First-principles data

crystal, system, method, remark, result
H2O2-induced oxidation in water of the Ge–Sn linkage in a Ge(OH)3–SnH3 cluster representing GeSn, "explicit solvation by 3 extra waters, 1 molar etchant, oxidation in more than one elementary step", PBE0-D3(BJ)/SMD//B3LYP-D4, this method missed its lab check, "effective activation Gibbs energy at 25 °C (maximum rise above the lowest preceding minimum, reactants included) 105.7 kJ/mol; log10 of the Eyring rate constant per bond (s⁻¹) at 25 °C and 1 M etchant -5.7"
the aqueous cleavage of the Ge-Si bond of GeH(SiH3)(OH)-SiH3 (a cluster model of SiGe) by HF2⁻, "3 further explicit waters, etchant at 1 mol/L, direct path with no adduct", r²SCAN-D4/SMD//B3LYP-D4, this method missed its lab check; ωB97M-V's barriers for Ge and SiGe are far above those from measured etch rates, "effective activation Gibbs energy at 25 °C (maximum rise above the lowest preceding minimum, reactants included) 134.3 kJ/mol; log10 of the Eyring rate constant per bond (s⁻¹) at 25 °C and 1 M etchant -10.7"
the aqueous cleavage of the Si-N bond of Si(NHSiH3)3-NH2 (a cluster model of silicon nitride) by HF, "3 further explicit waters, etchant at 1 mol/L, associative path", r²SCAN-D4/SMD//B3LYP-D4, this method missed its lab check; ωB97M-V's Si-N barriers are far below those from measured etch rates, "effective activation Gibbs energy at 25 °C (maximum rise above the lowest preceding minimum, reactants included) 24.9 kJ/mol; log10 of the Eyring rate constant per bond (s⁻¹) at 25 °C and 1 M etchant 8.4"
"aqueous Si(OSiH3)F2-OSiH3 + HF reaction (Si–O cleavage, SiO2 cluster model)", "no further explicit waters, etchant at 1 mol/L, an alternative to the lowest path found, associative path", ωB97M-V/SMD//B3LYP-D4, this method missed its lab check, "effective activation Gibbs energy at 25 °C (maximum rise above the lowest preceding minimum, reactants included) 108.1 kJ/mol"
rupture of the Hf–N bond of Hf(OH)3-NH2 (a molecular model of the oxidised surface of hafnium nitride) by the HF2⁻ anion in water, "3 additional explicit waters, etchant concentration 1 mol/L, via initial coordination of the entering group to the metal", ωB97M-V/SMD//B3LYP-D4, "this method missed its lab check; the metal has fewer neighbors than in many solids, so may react far more easily than its film; the metal may hold too few waters; ωB97M-V's barriers on metals are below measured ones", "effective activation Gibbs energy at 25 °C (maximum rise above the lowest preceding minimum, reactants included) 53.0 kJ/mol; log10 of the Eyring rate constant per bond (s⁻¹) at 25 °C and 1 M etchant 3.5"
ethylenediamine-assisted Si–O hydrolysis step in the aqueous etching of SiO2 (modeled by the SiF3-OSiH3 cluster), "second alternative to the lowest reaction path found, via an associative mechanism, 3 extra explicit waters, c(etchant) = 1 mol/L", r²SCAN-D4/SMD//B3LYP-D4, "this method missed its lab check; rough, as a constrained structure stands in for a saddle", "effective activation Gibbs energy at 25 °C (maximum rise above the lowest preceding minimum, reactants included) 47.6 kJ/mol"
the aqueous cleavage of the Si-O bond of Si(OH)2-O in the ring Si(OH)2O(SiH2O)3 (a cluster model of SiO2) by OH⁻, "3 further explicit waters, etchant at 1 mol/L, associative path", r²SCAN-D4/SMD//B3LYP-D4, this method missed its lab check, "effective activation Gibbs energy at 25 °C (maximum rise above the lowest preceding minimum, reactants included) 65.2 kJ/mol; log10 of the Eyring rate constant per bond (s⁻¹) at 25 °C and 1 M etchant 1.4"
aqueous F⁻ attack on cluster-modeled low-k organosilicate (SiF3-CH3) with Si-C bond rupture, "4 additional explicit H₂O, etchant at 1 mol L⁻¹, alternative pathway (associative) rather than the lowest found", DLPNO-CCSD(T)/CBS//B3LYP-D4 plus ωB97M-V/SMD solvation, this method missed its lab check; a structure keeps a stray imaginary mode, "effective activation Gibbs energy at 25 °C (maximum rise above the lowest preceding minimum, reactants included) 145.1 kJ/mol"